With r2SCAN, we obtain for Ba2ZnIn2 [C2/m] an avg. Bader vol. (Ba) of 32.2 Å3, an avg. Bader vol. (Zn) of 26.3 Å3 and an avg. Bader vol. (In) of 39.6 Å3.
Calculations on Ce3Cu3Sb4 [I-43d] with r2SCAN yield an avg. Bader vol. (Ce) of 21.3 Å3, an avg. Bader vol. (Cu) of 16.0 Å3 and an avg. Bader vol. (Sb) of 31.0 Å3.
Calculations on HfNiIrZn [I-4m2] with r2SCAN yield an avg. Bader vol. (Hf) of 12.1 Å3, an avg. Bader vol. (Ni) of 13.3 Å3, an avg. Bader vol. (Ir) of 21.1 Å3 and an avg. Bader vol. (Zn) of 11.9 Å3.
With r²SCAN+rVV10, we obtain for Bi3PoCl7 [P3m1] an avg. Bader vol. (Bi) of 22.4 Å3, an avg. Bader vol. (Po) of 44.1 Å3 and an avg. Bader vol. (Cl) of 34.4 Å3.